Computed values

MgIr3B (P-62m)
functional: r2SCAN meta-GGA
interband ε2 (3 eV): 16
interband ε2 (5 eV): 7.4